* BiCaFrCl6 in P312: r2SCAN+rVV10 field gradient Vzz (Bi) -0.177 ×10²¹ V/m², field gradient's asymmetry (Bi) 0.00, quadrupole coupling size (Bi) 1.80 MHz, highest NQR line (Bi) 0.301 MHz, field gradient Vzz (Cl) 8.12 ×10²¹ V/m², field gradient's asymmetry (Cl) 0.39
* In2AlSb3 in I-4m2: r2SCAN+rVV10 shear modulus 25.2 GPa, Young's modulus 64.7 GPa, Poisson ratio 0.28, density 5.26 g/cm³, hydrostatic bulk modulus 49.7 GPa, universal anisotropy index 0.53
* Cs3ScBi2 in Ibam: r2SCAN+rVV10 distance to the next valence band 0.39 eV
* TiAl2I4Br4 in C2/m: r2SCAN+U+rVV10 nearest neighbours (Al–Br) 2.27 Å, nearest neighbours (Al–I) 2.56 Å, nearest neighbours (Ti–Br) 2.74 Å